{"compound": "Ge2SiN4", "space_group": "I41/amd", "method": "DFT-r2SCAN", "cell parameter a [angstrom]": 5.701, "c lattice constant [angstrom]": 8.060}
{"compound": "CaPb2Br6", "system": "isolated sheet", "method": "HISS", "calculated widest band gap in the vicinity of the Fermi level [eV]": 4.295, "calculated HOMO-LUMO energy gap ΔEHL [eV]": 4.295}
{"compound": "SnGe4Si7", "space_group": "Cm", "method": "PET-OMat-S (machine-learned potential)", "formation enthalpy [eV/atom]": 0.07}
{"compound": "CaZnAsCl", "space_group": "R-3m", "system": "sheet, 2 layers", "method": "r²SCAN+D3(BJ)", "harmonic mean of the directional hole effective masses [m0]": 0.233}
{"compound": "TiNiSi-type TiPtGe", "method": "MACE-MPA-0 (machine-learned potential)", "formation enthalpy [eV/atom]": -0.82}
{"compound": "SbAsP6", "space_group": "R3", "method": "RPA@r²SCAN", "energy of mixing ΔE_mix (reference states: AsP3 and SbP3, both in space group R3) [meV per atom]": 11.19}
{"compound": "KRbAsOF5", "space_group": "Imm2", "method": "DFT-HSE06", "calculated density [g/cm^3]": 3.330, "average nearest-neighbor distance [angstrom]": 2.027, "cell parameter a [angstrom]": 5.786, "lattice parameter b [angstrom]": 5.897, "c lattice constant [angstrom]": 9.076, "average nearest-neighbor distance around Rb (CN = 12) [angstrom]": 3.044}
{"compound": "MgHf2C", "space_group": "R3m", "system": "(11-20) surface, 8.1 Å film", "method": "DFT-r2SCAN", "calculated energy band gap [eV]": 0.00}